First-principles data

r2SCAN+rVV10 predicts that a slab model of the orthorhombic Pca21 HfO₂ (011) surface (free-standing, 8 cation layers) (polar axis ∥ c, double-sided H₂O adsorption at 1 per 37 Å² per face) (remark: not checked against measurements) has an E_rel of the parent crystal (reference: bulk monoclinic P21/c) of 44.8 meV per cation.
r2SCAN on r2SCAN+rVV10 geometries gives a slab model of the orthorhombic Pca21 Hf₀.₅Zr₀.₅O₂ (001) surface (free-standing, 2 cation layers) (polar axis c, Hf and Zr in alternate planes, 1×2 cell, with 1 × (O²⁻ added on the positive face and O²⁻ taken off on the negative face) per 53 Å² cell, faces named by its polarization as cut) (remark: not checked against measurements) an E_rel of the parent crystal (reference: bulk monoclinic P21/c) of 55.3 meV per cation.
LDA on r2SCAN+rVV10 geometries gives a free-standing (111) film of 4 cation layers cut from polar orthorhombic (Pca21) ZrO2 (polar axis c, bare) (remark: not checked against measurements) an E_rel of the parent crystal (reference: bulk monoclinic P21/c) of 40.1 meV per cation and a vacuum level of the positively polarized surface relative to the negatively polarized surface of -0.98 eV.